Calculated properties

Crystal & Symmetry & Case & Theory & Result & measured \\
\hline
sulvanite Cu$_{3}$NbTe$_{4}$ & P$\bar{4}$3m & temperature: 300 & Boltzmann equation in PBEsol & mean κ$_{L}$ at room temperature (BTE, PBEsol) 5.53 W m-1 K-1; lattice thermal conductivity along the least conductive direction at room temperature (BTE, PBEsol) 5.53 W m-1 K-1; PBEsol-BTE phonon thermal conductivity anisotropy factor (maximum/minimum) at room temperature 1.00; average phonon linewidth-to-frequency ratio at room temperature from the Boltzmann transport equation with PBEsol 0.91 %; coherence fraction κ$_{C}$/κ$_{L}$ at room temperature (PBEsol, BTE) 1.03 % & - \\
α-Ga$_{4}$GeO$_{8}$ & - & temperature: 300, grain: 20 & Boltzmann equation in PBEsol & mean κ$_{L}$ at room temperature (BTE, PBEsol) 13.90 W m-1 K-1; lattice thermal conductivity along the least conductive direction at room temperature (BTE, PBEsol) 8.68 W m-1 K-1; PBEsol-BTE phonon thermal conductivity anisotropy factor (maximum/minimum) at room temperature 2.41; average phonon linewidth-to-frequency ratio at room temperature from the Boltzmann transport equation with PBEsol 1.44 %; coherence fraction κ$_{C}$/κ$_{L}$ at room temperature (PBEsol, BTE) 2.52 %; average lattice thermal conductivity for a grain size of 20 nm at room temperature (BTE, PBEsol) 5.09 W m-1 K-1 & - \\
O$_{2}$TeY$_{2}$ & C2/c & temperature: 300 & Boltzmann equation in PBEsol & mean κ$_{L}$ at room temperature (BTE, PBEsol) 4.37 W m-1 K-1; lattice thermal conductivity along the least conductive direction at room temperature (BTE, PBEsol) 1.84 W m-1 K-1; PBEsol-BTE phonon thermal conductivity anisotropy factor (maximum/minimum) at room temperature 3.10; average phonon linewidth-to-frequency ratio at room temperature from the Boltzmann transport equation with PBEsol 1.88 %; coherence fraction κ$_{C}$/κ$_{L}$ at room temperature (PBEsol, BTE) 4.83 % & - \\
Be$_{3}$Se$_{4}$Zn & R3m & temperature: 300 & Boltzmann equation in PBEsol & mean κ$_{L}$ at room temperature (BTE, PBEsol) 27.00 W m-1 K-1; lattice thermal conductivity along the least conductive direction at room temperature (BTE, PBEsol) 16.83 W m-1 K-1; PBEsol-BTE phonon thermal conductivity anisotropy factor (maximum/minimum) at room temperature 1.91; average phonon linewidth-to-frequency ratio at room temperature from the Boltzmann transport equation with PBEsol 0.44 %; coherence fraction κ$_{C}$/κ$_{L}$ at room temperature (PBEsol, BTE) 0.85 % & - \\
CdZn3Se4 & P-43m & temperature: 300 & Boltzmann equation in PBEsol & mean κ$_{L}$ at room temperature (BTE, PBEsol) 8.33 W m-1 K-1; lattice thermal conductivity along the least conductive direction at room temperature (BTE, PBEsol) 8.33 W m-1 K-1; PBEsol-BTE phonon thermal conductivity anisotropy factor (maximum/minimum) at room temperature 1.00; average phonon linewidth-to-frequency ratio at room temperature from the Boltzmann transport equation with PBEsol 1.59 %; coherence fraction κ$_{C}$/κ$_{L}$ at room temperature (PBEsol, BTE) 2.09 % & - \\
cubic CdSe & F$\bar{4}$3m & temperature: 300 & Boltzmann equation in PBEsol & mean κ$_{L}$ at room temperature (BTE, PBEsol) 8.49 W m-1 K-1; lattice thermal conductivity along the least conductive direction at room temperature (BTE, PBEsol) 8.49 W m-1 K-1; PBEsol-BTE phonon thermal conductivity anisotropy factor (maximum/minimum) at room temperature 1.00; average phonon linewidth-to-frequency ratio at room temperature from the Boltzmann transport equation with PBEsol 2.60 %; coherence fraction κ$_{C}$/κ$_{L}$ at room temperature (PBEsol, BTE) 2.00 % & CdSe (P63mc): thermal conductivity = 0.063 W/(cm K) (300 K) \\
GeS$_{4}$Zn$_{2}$ & I$\bar{4}$2m & temperature: 300 & Boltzmann equation in PBEsol & mean κ$_{L}$ at room temperature (BTE, PBEsol) 11.31 W m-1 K-1; lattice thermal conductivity along the least conductive direction at room temperature (BTE, PBEsol) 9.23 W m-1 K-1; PBEsol-BTE phonon thermal conductivity anisotropy factor (maximum/minimum) at room temperature 1.67; average phonon linewidth-to-frequency ratio at room temperature from the Boltzmann transport equation with PBEsol 1.27 % & - \\
γ-GeSe$_{4}$Sr$_{2}$ & - & temperature: 300 & Boltzmann equation in PBEsol & mean κ$_{L}$ at room temperature (BTE, PBEsol) 0.531 W m-1 K-1; lattice thermal conductivity along the least conductive direction at room temperature (BTE, PBEsol) 0.49 W m-1 K-1; PBEsol-BTE phonon thermal conductivity anisotropy factor (maximum/minimum) at room temperature 1.21; average phonon linewidth-to-frequency ratio at room temperature from the Boltzmann transport equation with PBEsol 4.42 %; coherence fraction κ$_{C}$/κ$_{L}$ at room temperature (PBEsol, BTE) 33.09 % & - \\